[r²SCAN] As4GeSnZn2 (space group I-4): square root of the c-axis mean-square displacement (MSD) of As at 298 K = 0.092 angstrom, root-mean-square displacement of arsenic perpendicular to the c axis at 298 K = 0.092 angstrom
[r2SCAN+rVV10 and r2SCAN] strontium scandium aluminum selenide (Sr2ScAlSe5) (space group Cmc2_1) (remark: signs depend on the cell's orientation): piezoelectric stress coefficient e15 = 0.13 C/m², piezoelectric stress coefficient e24 = 0.01 C/m², piezoelectric stress coefficient e31 = 0.05 C/m², piezoelectric stress coefficient e32 = 0.30 C/m², piezoelectric stress coefficient e33 = 0.02 C/m²